Computed values

r²SCAN predicts that Fe5Nb2TaB2 in P4/mbm, #127 has a nearest-neighbour bond length d(Fe–B) of 2.09 Å, a nearest-neighbour bond length d(Ta–Fe) of 2.53 Å and a nearest-neighbour bond length d(Nb–B) of 2.54 Å. r²SCAN predicts that AuNiSe4 in P2/m, #10 has a minimum Se–Se interatomic distance of 2.37 Å, a nearest-neighbour bond length d(Ni–Se) of 2.46 Å and a nearest-neighbour bond length d(Au–Se) of 2.50 Å. r2SCAN+rVV10 gives TiAgKSe3 in P2_1/m, #11 a nearest-neighbour bond length d(Ti–Se) of 2.52 Å, a nearest-neighbour bond length d(Ag–Se) of 2.55 Å and a nearest-neighbour bond length d(K–Se) of 3.25 Å. r²SCAN predicts that TbNi3Ga2 in P6/mmm has a nearest-neighbour bond length d(Ni–Ga) of 2.42 Å, a minimum Ni–Ni interatomic distance of 2.46 Å, a nearest-neighbour bond length d(Tb–Ni) of 2.75 Å and a nearest-neighbour bond length d(Tb–Ga) of 3.03 Å.